DFT results

compound	symmetry	functional	ρ [g/cc]	mean NN distance [Å]	a [Å]	mean distance between the selenium site and the 2 closest atoms [Å]
Ba2ScNbSe6	Fm-3m	DFT (r2SCAN)	5.306	2.780	10.35	2.588